With r2SCAN, we obtain for P-on-Si substitution near the interface of HfO₂/SiO₂ on Si₀.₇₅Ge₀.₂₅(001) coherently strained to Si (2.1 Å into the Si₀.₇₅Ge₀.₂₅ from interface 1, its upper (001) face against SiO₂) (remark: one site in one model; shallow levels aren't counted; includes a wider rearrangement of the stack) a most stable defect charge state with the Fermi energy at the valence-band maximum of Si₀.₇₅Ge₀.₂₅ of 1 e and a stable charge state for the Fermi level at the Si₀.₇₅Ge₀.₂₅ conduction band minimum of 0.00 e.